First-principles data

CaRh2ZnSi (space group I4mm, tetragonal), 5 GPa; r²SCAN; min. optical phonon freq. at Γ (imag. as negative) 143.0 cm-1
wurtzite beryllium monoxide (space group P63mc, hexagonal); HISS; theoretical E_gap 11.0 eV; vs experimental value: band gap 10.2 eV (bromellite)